Computed values

* Ca3Mg4Ga4 (space group Immm): r2SCAN permittivity at 633 nm (ε1) 0.66, permittivity at 633 nm (ε2) 30
* BiMn2ScO6 (space group R3): HSE06 computed least direct gap 1.78 eV